Calculated properties

interstitial oxygen near the interfaces of SiO2 on the polar basal faces of 4H-SiC, 2.0 Å into the amorphous SiO2 from interface 2, the C face, (000-1), of 4H-SiC against SiO2, bonded to 1 O + 1 Si at charge 0, bonded to 2 Si at charge -2 | HISS (remark: one site in one model; shallow levels aren't counted; its rebonding leaves an atom further out short of a bond; its depth differs with its charge) | stable charge with the Fermi level at the VBM of 4H-SiC 0.00 e | stable charge with the Fermi level at the CBM of 4H-SiC -2 e